According to r2SCAN, BeCdPb2Te4 [P3m1] has a calculated energy gap of 0.7 eV.

According to HSE06, D019 WCo3 [P63/mmc] (+2.4% biaxial strain in the (0001) plane, other dimensions held) has a calculated energy gap of 0.0 eV.

At the PBE0 level, Mg2Sn3Se2Te3 [Immm] (+1.5% (001) biaxial strain, out-of-plane dimension fixed) shows a calculated energy gap of 1.3 eV.

At the HSE06 level, Zn4SnSe2Te3 [R3m] shows a calculated energy gap of 0.0 eV.

According to PBEsol, Si5CSn4 [R3m] (at p = 1.5 GPa) has a calculated energy gap of 0.0 eV.

At the GFN1-xTB (tight binding) level, Ge3Si6C [R3m] (+1% biaxial strain parallel to (0001)) shows a calculated energy gap of 0.0 eV.

According to r2SCAN+rVV10, Ni5CdP [P4/mmm] (on the lattice of Ni5InP) has a calculated energy gap of 0.0 eV.

At the DD-r2SCANH level, cubic ZrO2 shows a calculated energy gap of 5.5 eV. As measured, it has a band gap of 5.8 eV (cubic fluorite, indirect).

At the PBEsol+SOC level, YRbSe2 [R-3m] shows a calculated energy gap of 1.6 eV.

At the HSE06 level, Sn2SrSe3 [Immm] shows a calculated energy gap of 1.0 eV.

At the HISS level, Pd7Cd [Fm-3m] (+2.4% biaxial strain in the (110) plane, other dimensions held) shows a calculated energy gap of 0.0 eV.

According to HSE06, Mg7S5Se2 [R-3m] (-2.4% biaxial strain parallel to (0001)) has a calculated energy gap of 2.7 eV.